Calculated properties

| Crystal | Space group | Functional | Main EELS peak energy (TDDFT) [eV] |
|---|---|---|---|
| scandium chromium boride (ScCrB$_4$) | Cmmm, No. 65 | time-dependent LDA | 22.5 |
| cesium rubidium aluminum chloride (Cs$_2$RbAlCl$_6$) | Fm$\bar{3}$m, No. 225 | time-dependent LDA | 22.2 |
| KHCl$_2$ | I4/mcm, No. 140 | time-dependent LDA | 23.5 |
| δ-lithium metaaluminate | - | time-dependent LDA | 24.5 |
| hafnium tantalum nitride (HfTa$_4$N$_3$) | R$\bar{3}$m, No. 166 | time-dependent LDA | 23.1 |
| beryllium sulfide (BeS$_2$) | I$\bar{4}$2d, No. 122 | time-dependent LDA | 20.5 |
| Cs$_2$MgSiCl$_6$ | Fm$\bar{3}$m, No. 225 | time-dependent LDA | 21.3 |
| alpha-cuprous aluminum chloride | - | time-dependent LDA | 20.3 |